| compound | space group | functional | result |
|---|---|---|---|
| Pb3ZrTi2O9 | Pmm2 | G0W0@r2SCAN (with r2SCAN's spin-orbit coupling added) | calculated G0W0+SOC direct band gap 4.00 eV; calculated difference between the direct and fundamental band gaps (G0W0+SOC) 0.27 eV |
| tetragonal Cu5Au4Al | P4/m | DFT-r2SCAN | density 13.24 g cm⁻³; energy above the convex hull of competing phases 8 meV/atom; cohesion energy 3.79 eV atom⁻¹; DOS at the Fermi level 0.26 per eV per atom |